Cd2 Hg3 S1 Te4 in Cm
functional: r2SCAN
lattice parameter a: 7.880 Å
b-axis length: 4.562 Å
unit-cell parameter c: 18.74 Å
mass per unit volume: 6.813 g/cc
mean nearest-neighbour distance: 2.754 Å
average distance between Cd and its 4 nearest neighbours: 2.743 Å